DFT results

Crystal & Symmetry & Case & Functional & Remark & Result \\
\hline
cubic magnesium orthogermanate & Fd-3m & under biaxial strain of -1% in the (001) plane & PBEsol & - & strain energy 1.908 meV/atom; average of the two in-plane principal stresses (tension taken as positive) -3.078 GPa \\
rhombohedral Mg$_{3}$InGe$_{8}$ & R-3m & - & r2SCAN & - & cell volume per atom 21.5 Å3/atom \\
monoclinic Sr$_{2}$PbSiCl$_{2}$ & C2/c & - & PET-MAD-S 1.6 (machine-learned potential) & - & Debye temperature from elastic wave velocities 175.7 K \\
hexagonal CuTiSn & P6$_{3}$mc & - & PBEsol & - & ρλ figure of merit for c-axis transport 10.80 10⁻¹⁶ Ω m² \\
hexagonal triiodoborane & P6$_{3}$/m & external pressure of 4 GPa & HSE06+D3 & - & theoretical direct gap E$_{g}$,dir 3.112 eV \\
orthorhombic Ga$_{5}$PAsSb$_{3}$ & Imm2 & external pressure of 1 GPa & HSE06 & doubtful: two programs disagree under PBEsol & c-axis lattice parameter 29.33 angstrom \\
tetragonal LaCuAl$_{3}$ & I4mm & - & HISS & - & theoretical energy gap 0.00 eV \\
Rb2CuAgZn2Se4 & C2/m & - & r2SCAN & - & unit-cell parameter a 13.96 angstrom; lattice parameter b 6.053 angstrom; c-axis lattice parameter 6.372 angstrom; crystal density 4.870 g/cm³; mean nearest-neighbor separation 2.635 angstrom; conventional unit-cell parameter β 91.48 deg \\
cubic HfFe$_{5}$ & F-43m & external pressure of 7.5 GPa & PBEsol & - & magnetic moment 1.59 Bohr magnetons per atom \\
hexagonal Sc$_{2}$Ge & P6$_{3}$/mmc & - & r2SCAN-L & - & formation energy -0.59 eV/atom \\
trigonal Sc$_{2}$N & P-3m1 & - & PBEsol & - & DOS near E$_{F}$ (about ±0.2 eV) 0.954 states/eV per atom; average band velocity magnitude at E$_{F}$ 2.454 10⁵ m/s; G$_{Hill}$ 31.04 GPa; Hill-averaged Young's modulus 84.49 GPa; elastic tensor component C$_{11}$ 236.2 GPa; elastic tensor component C$_{12}$ 64.89 GPa \\
rhombohedral In$_{3}$AlP$_{3}$Sb & R3m & shear strain of +2.25% between the [0001] and [11-20] directions & r2SCAN & - & mean nearest-neighbor separation 2.552 angstrom; shortest Sb nearest-neighbour distance 2.650 angstrom; largest Sb–ligand distance in the first coordination shell 2.723 angstrom \\
tetragonal NaAlTe$_{2}$ & I-42d & - & revM06 & doubtful: it relaxed to a cell whose proportions differ from the given one's by over 8% & theoretical direct gap E$_{g}$,dir 4.432 eV \\
CaZn5Te6 & P3m1 & - & r2SCAN & without LO-TO splitting & highest-frequency Γ mode without LO–TO splitting 247 cm⁻¹ \\
hexagonal Hf$_{4}$ZnSnN$_{2}$ & P-6m2 & - & PBEsol & without LO-TO splitting & highest-frequency Γ mode without LO–TO splitting 541 cm⁻¹ \\
tetragonal TaWPd$_{2}$ & P4mm & - & RPA@r2SCAN & - & formation energy -0.11 eV/atom \\
orthorhombic V$_{5}$Pd & Cmmm & [001] axis strained uniaxially by -0.75% & SevenNet-l3i5 (machine-learned potential) & without LO-TO splitting & highest-frequency Γ mode without LO–TO splitting 269 cm⁻¹ \\
monoclinic Cd$_{2}$Pb$_{2}$AsP$_{2}$Sb & C2 & - & SCAN+rVV10 & - & formation energy 0.07 eV/atom \\
tetragonal Cs$_{2}$LiCdF$_{6}$ & I4/mmm & - & HSE06 & doubtful: it relaxed to a cell whose proportions differ from the given one's by over 8% & theoretical energy gap 0.00 eV \\
trigonal Ba$_{2}$H$_{3}$I & P-3m1 & - & mBEEF & - & formation energy -1.06 eV/atom \\
tetragonal Ti$_{2}$NiH$_{2}$ & I4/mmm & - & r2SCAN & without LO-TO splitting & highest-frequency Γ mode without LO–TO splitting 1316 cm⁻¹ \\
rhombohedral CdZnAl$_{4}$O$_{8}$ & R3m & - & PET-MAD-S 1.6 (machine-learned potential) & - & elastic tensor component C$_{44}$ 57.80 GPa; Poisson's ratio ν$_{H}$ in the Hill approximation 0.329; v$_{L}$ (polycrystal) 7.711 km/s; speed of sound (shear waves, polycrystal) 3.896 km/s; Debye temperature from elastic wave velocities 602.1 K \\
orthorhombic InGa$_{3}$NP$_{2}$As & Pmm2 & under biaxial strain of -1.5% in the (001) plane & LDA & - & strain energy 3.800 meV/atom; average of the two in-plane principal stresses (tension taken as positive) -2.178 GPa \\
tetragonal RhPt$_{2}$Al$_{3}$ & P4/mmm & - & HSE12 & - & cell volume per atom 13.9 Å3/atom \\